DFT results

1. BH2* → BH* + H* on Ru(0001): harmonic transition-state theory on optB88-vdW//rev-vdW-DF2 (remark: the same calculation in rev-vdW-DF2 missed its lab check on barriers) log10 of the forward rate constant in s⁻¹ (200 °C) 12.7, log10 of the forward rate constant in s⁻¹ (300 °C) 12.9, log10 of the forward rate constant in s⁻¹ (400 °C) 13.1, log10 of the backward rate constant in s⁻¹ (300 °C, per site at unit coverages) 11.6
2. the reaction CCHO* → CCO* + H* on Mo(111): harmonic transition-state theory on RPBE//rev-vdW-DF2 log10 of the forward rate constant in s⁻¹ (200 °C) 8.1, log10 of the forward rate constant in s⁻¹ (300 °C) 9.0, log10 of the forward rate constant in s⁻¹ (400 °C) 9.7, log10 of the backward rate constant in s⁻¹ (300 °C, per site at unit coverages) 5.1